Calculated properties

## Hf(CH3)2Cp adsorbed on Si-terminated HfSi(210) (axes b < c < a)
rev-vdW-DF2 results
shortest bond from adsorbate Hf to surface Si: 2.65 Å
shortest bond from adsorbate Hf to surface Hf: 3.27 Å
shortest bond from adsorbate C to surface Hf: 2.44 Å
shortest bond from adsorbate H to surface Hf: 2.20 Å
longest Hf-C bond length within the adsorbate: 2.54 Å
longest C-C bond length within the adsorbate: 1.43 Å

## HfI4 adsorbed on the clean C54 TiSi2(001) surface, coverage 0.64 per nm², intact
rev-vdW-DF2 results
remark: the thin slab distorts; the surface is metastable, as it has a lower form
shortest bond from adsorbate Hf to surface Si: 2.59 Å